With LDA, we obtain for CdCoF5 [No. 71] (AFM stacking of FM (001) layers) a N(E) within ~0.4 eV of EF of 0.573 states/eV per atom and a maximum local spin moment of 2.891 μB. Calculations on Mn3Si [No. 225] (+1% uniaxial deformation along [111], cell otherwise fixed) with LDA yield a net spin moment of 0.35 μB per atom. With PBEsol+SOC, we obtain for GaAl3N3As [No. 156] a N(E) within ~0.2 eV of EF of 0.126 states/eV per atom. Calculations on C10H18Br2N4S2Sn [No. 2] (at 3 gigapascals) with r2SCAN+D3(BJ) (remark: doubtful: the cells may differ in a second way, such as a distortion that only some of them made, so their differences needn't come from the stated change; without LO-TO splitting) yield a top zone-centre optical mode of 3414 cm⁻¹. Calculations on Hf2VWC4 [No. 12] with r2SCAN yield a N(E) within ~0.2 eV of EF of 0.355 states/eV per atom. Calculations on CuPt-ordered Ga2PAs [R3m] with r2SCAN (remark: without LO-TO splitting) yield a top zone-centre optical mode of 357 cm⁻¹. Calculations on Fr2NiF6 [Fm-3m] (+1.5% biaxial strain in the (001) plane) with r2SCAN yield a directionally averaged hole effective mass (harmonic mean) of 3.025 mₑ. Calculations on ordered Ge0.5Sn0.5Hf3C3 [No. 160] with r2SCAN yield a formation energy from the elements of -0.25 eV per atom. With rMS-RPBEl, we obtain for ReHfSe4 [No. 65] a net spin moment of 0.21 μB per atom. Calculations on SiS2 [No. 164] (at the lattice parameters of SiSe2) with rev-vdW-DF2 yield a strong optical absorption onset E_onset at 10 μm⁻¹ of 2.912 eV, a reflectance at 589 nm of 26.94 %, a real refractive index (589 nm) of 3.127, an optical constant k at λ = 589 nm of 0.296, a real refractive index (193 nm) of 2.637 and an optical constant k at λ = 193 nm of 2.621. With MS0, we obtain for Ti6W5Ru [No. 71] a N(E) within ~0.4 eV of EF of 1.261 states/eV per atom. Calculations on α-N [Pa-3] (at 1 GPa) with LDA yield a volume of 14.3 Å3/atom. With r2SCAN, we obtain for Mn4Co8SnPb3 [Pm-3m] (+1.6% uniaxial strain along [001]) a net spin moment of 1.34 μB per atom. Calculations on W2CrMn [No. 225] (at the lattice parameters of Nb2CrMn) with HSE06 yield a stiffness matrix element C44 of 87.99 GPa, a maximum local spin moment of 3.325 μB, a ν_VRH of 0.320, a longitudinal wave velocity of the polycrystalline aggregate of 4.721 km s⁻¹, a S-wave velocity of the polycrystalline material of 2.430 km s⁻¹ and a Debye characteristic temperature from elastic data of 334.1 K. With SevenNet-l3i5 (machine-learned potential), we obtain for Ti5TaFe6 [No. 71] a K0 of 198 GPa. With PBEsol, we obtain for Ti3Ru5 [No. 65] a N(E) within ~0.2 eV of EF of 1.022 states/eV per atom. Calculations on Ca2Rh3Zn [No. 166] (uniaxial strain ε = -1% along [0001]) with r2SCAN yield a N(E) within ~0.2 eV of EF of 0.727 states/eV per atom, a strain-induced change in total energy of 0.900 meV/atom and a tension-positive uniaxial stress of -1.645 GPa. With PBEsol, we obtain for YCuO3 [Pm-3m] (on the lattice of LaCuO3) a mean nearest-neighbour distance of 2.069 Å and a mean distance d_avg of the 12 nearest atoms from the Y site of 2.702 Å. Calculations on Zn2MnWO6 [No. 14] with HSE06 yield a net spin moment of 0.50 μB per atom. Calculations on Li2CdSnS4 [No. 121] with LDA yield a formation energy from the elements of -0.94 eV per atom. Calculations on Pb2SnS3 [No. 71] (Immm starting geometry) with HISS yield a volume of 25.9 Å3/atom. With LDA, we obtain for B1 CdO a N(E) within ~0.2 eV of EF of 0.218 states/eV per atom and a Fermi-surface average of vF of 2.323 10⁵ m/s. Calculations on Pb2CdBr6 [No. 162] (uniaxial strain ε = -1% along [11-20]) with LDA yield a strain-induced change in total energy of 0.229 meV/atom and a tension-positive uniaxial stress of -0.246 GPa. Calculations on CoPt5 [No. 12] (at 16 gigapascals) with r2SCAN yield a calculated VBM–CBM gap of 0.00 eV.